Calculated properties

bare α-Al2O3(0001), Cl atom (bonded to Al of the surface; Cl-surface Al 2.12 Å) of reacted SiH2Cl2 (split into SiH2 (on O) and 2 × Cl (on Al)), coverage 0.73 per nm² by HSE06 ΔSCF on r2SCAN+rVV10 geometries (remark: its lab check passed, but had no case like this; other products may be lower) -> core-level Cl 2p3/2 binding energy (from the vacuum level of the adsorbate-free surface, calibrated to one measured line) 203.37 eV
bare Mo(110), Cl atom (in Cl2Mo; bonded to Mo, and to 2 Mo of the surface) of the adsorbed product of the step MoCl3* → MoCl2* + Cl* (earlier: MoCl5 dissociates at its bond to Cl, then the fragment gives Cl to the face), coverage 0.89 per nm² by r2SCAN ΔSCF on r2SCAN+rVV10 geometries (remark: its lab check passed, but had no case like this; the product may have lower forms) -> core-level Cl 2p3/2 binding energy (from the Fermi level, calibrated to one measured line) 199.50 eV
amorphous SiO2 with 4.1 Si-CH3 per nm², Cl atom (bonded to Al; one of 3 alike) of intact adsorbed AlCl3, coverage 0.69 per nm² by HSE06 ΔSCF on r2SCAN+rVV10 geometries (remark: its lab check passed, but had no case like this; one small patch, and a learned potential made the glass) -> core-level Cl 2p3/2 binding energy (from the vacuum level of the adsorbate-free surface, calibrated to one measured line) 203.81 eV
bare AlN(10-10), Cl atom (bonded to Al of the surface) of reacted SiMe3Cl (split into C3H9Si (on Al and N) and Cl (on Al)), coverage 1.08 per nm² by PBEsol ΔSCF on r2SCAN+rVV10 geometries (remark: its lab check passed, but had no case like this; other products may be lower) -> core-level Cl 2p3/2 binding energy (from the vacuum level of the adsorbate-free surface, calibrated to one measured line) 203.54 eV
0.25 ML O(hcp)/Ru(0001)-(2×2), Cl atom (in a molecule with no bond to the surface; bonded to 2 F) of intact adsorbed ClF3, adsorbed at a surface density of 0.99 × 10¹⁴ per cm² by r2SCAN ΔSCF on r2SCAN+rVV10 geometries (remark: its lab check passed, but had no case like this; partly dissociated, with a bond stretched by over 18%; at best metastable, as a reacted form is lower; a charge-transfer final state, so the main line may lie higher) -> core-level Cl 2p3/2 binding energy (from the Fermi level, calibrated to one measured line) 200.90 eV
bare (100)-oriented silicon surface with asymmetric dimers in a primitive (2×2) pattern, Cl atom (in Cl2HSi; bonded to Si; one of 2 alike) of reacted SiHCl3 (split into Cl2HSi (on Si) and Cl (on Si)), adsorbed at a surface density of 0.85 × 10¹⁴ per cm² by HSE06 ΔSCF on r2SCAN+rVV10 geometries (remark: its lab check passed, but had no case like this; other products may be lower) -> core-level Cl 2p3/2 binding energy (from the vacuum level of the adsorbate-free surface, calibrated to one measured line) 204.77 eV
hydroxylated monoclinic HfO2(-111), with 2.3 terminal OH and 2.3 bridging OH per nm², Cl atom (bonded to Hf of the surface; accepting an H bond from O) of reacted SiCl4 (split into Cl3Si (on Hf and O) and Cl (on Hf)), coverage 0.76 per nm² by HSE06 ΔSCF on r2SCAN+rVV10 geometries (remark: its lab check passed, but had no case like this; other products may be lower) -> core-level Cl 2p3/2 binding energy (from the vacuum level of the adsorbate-free surface, calibrated to one measured line) 202.72 eV
pristine am-InGaZnO4 surface, Cl atom (bonded to Ti, and to Zn of the surface) of intact adsorbed TiCl4, adsorbed at a surface density of 0.86 × 10¹⁴ per cm² by r2SCAN ΔSCF on r2SCAN+rVV10 geometries (remark: its lab check passed, but had no case like this; one small patch, and a learned potential made the glass) -> core-level Cl 2p3/2 binding energy (from the vacuum level of the adsorbate-free surface, calibrated to one measured line) 204.71 eV
adsorbate-free Ir (111) facet, Cl atom (bonded to 3 Ir of the surface) of reacted GeCl4 (split into Cl3Ge (on Ir) and Cl (on Ir)), adsorbed at a surface density of 0.98 × 10¹⁴ per cm² by r2SCAN ΔSCF on r2SCAN+rVV10 geometries (remark: its lab check passed, but had no case like this; other products may be lower) -> core-level Cl 2p3/2 binding energy (from the Fermi level, calibrated to one measured line) 198.76 eV
bare, unpassivated (110) RuAl, Cl atom (bonded to Al and 2 Ru of the surface; one of 2 alike) of reacted WCl6 (split into Cl4W (on Al and Ru) and 2 × Cl (on Al and Ru)), adsorbed at a surface density of 1.00 × 10¹⁴ per cm² by PBEsol ΔSCF on r2SCAN+rVV10 geometries (remark: its lab check passed, but had no case like this; other products may be lower) -> core-level Cl 2p3/2 binding energy (from the Fermi level, calibrated to one measured line) 198.90 eV
clean NiSi(010) (Pnma setting, b the shortest axis), Cl atom (in Cl2Ga; bonded to Ga, and to Ni of the surface) of reacted GaCl3 (split into Cl2Ga (on Ni and Si) and Cl (on Si)), adsorbed at a surface density of 0.89 × 10¹⁴ per cm² by r2SCAN ΔSCF on r2SCAN+rVV10 geometries (remark: its lab check passed, but had no case like this; the thin slab distorts; the surface is metastable, as it has a lower form; other products may be lower) -> core-level Cl 2p3/2 binding energy (from the Fermi level, calibrated to one measured line) 197.98 eV
Ge(100)-(2×1) with the dangling bond of every dimer atom saturated by one Cl, surface Cl atom (bonded to Ge; level with the surface's top heavy atom; one of 8 alike) by PBEsol ΔSCF on r2SCAN+rVV10 geometries -> core-level Cl 2p3/2 binding energy (from the vacuum level, calibrated to one measured line) 204.30 eV
bare (0001) β-Si3N4, Cl atom (bonded to Si of the surface) of reacted BCl3 (split into BCl2 (on N and Si) and Cl (on Si)), adsorbed at a surface density of 0.67 × 10¹⁴ per cm² by HSE06 ΔSCF on r2SCAN+rVV10 geometries (remark: its lab check passed, but had no case like this; the surface is metastable, as it has a lower form; other products may be lower) -> core-level Cl 2p3/2 binding energy (from the vacuum level of the adsorbate-free surface, calibrated to one measured line) 205.16 eV